Li2Cu2NpS4 (C2/m) / r2SCAN / largest magnetic moment from the spin density integrated over an atomic sphere 2.96 μ_B
TiFe2Pt9 (P4/mmm) / r2SCAN / largest magnetic moment from the spin density integrated over an atomic sphere 3.61 μ_B
Li3Ti2V2O8 (C2/m) / r2SCAN+U / largest magnetic moment from the spin density integrated over an atomic sphere 1.94 μ_B
UMo5O16 (P2) / r2SCAN+U / largest magnetic moment from the spin density integrated over an atomic sphere 0.95 μ_B
Sr2Cu2CoO2Se2 (I4/mmm) / r2SCAN / largest magnetic moment from the spin density integrated over an atomic sphere 2.39 μ_B
SrMn6O11 (Cmc2_1) / r2SCAN+U / largest magnetic moment from the spin density integrated over an atomic sphere 3.65 μ_B / average spin splitting within 1 eV below the valence band maximum 0.005 eV / mean spin-splitting energy over the first 1 eV of the unoccupied bands 0.004 eV
Rb2SrNp2O7 (I4/mmm) / r2SCAN+U / largest magnetic moment from the spin density integrated over an atomic sphere 1.74 μ_B / average spin splitting within 1 eV below the valence band maximum 0.024 eV / mean spin-splitting energy over the first 1 eV of the unoccupied bands 0.024 eV / ΔE (lowest non-altermagnetic order minus lowest altermagnetic order) 0.0 meV per magnetic atom
T′-Eu2CuO4 / r2SCAN+U / largest magnetic moment from the spin density integrated over an atomic sphere 5.95 μ_B
EuGa (C2/m) / r2SCAN / largest magnetic moment from the spin density integrated over an atomic sphere 6.87 μ_B
Cm6TeO12 (R-3) / r2SCAN / largest magnetic moment from the spin density integrated over an atomic sphere 6.30 μ_B
CoFeS3 (Cmc21) / r2SCAN / largest magnetic moment from the spin density integrated over an atomic sphere 0.95 μ_B / ΔE (lowest non-altermagnetic order minus lowest altermagnetic order) -31 meV per magnetic atom
ZnCoIrO6 (P-31c) / r2SCAN+U / largest magnetic moment from the spin density integrated over an atomic sphere 0.62 μ_B